Simulation summary

[r2SCAN] bixbyite In2O3 (Ia-3), Br migration by the interstitial mechanism, path: the lowest for long-range travel, charge +1 (remark: a rival form or path lies close; not checked against measurements): energy barrier to migration with the cell volume changed hydrostatically by -1.5% = 1.116 eV, energy barrier to migration with the cell volume changed hydrostatically by +1.5% = 1.092 eV, minimum hopping barrier among orientations at ε_biaxial = -2% in the (001) plane = 0.941 eV, minimum hopping barrier among orientations at ε_biaxial = +2% in the (001) plane = 1.013 eV, migration energy at -1% strain under uniaxial stress along [110], most favorable orientation = 1.129 eV, migration energy at +1% strain under uniaxial stress along [110], most favorable orientation = 1.153 eV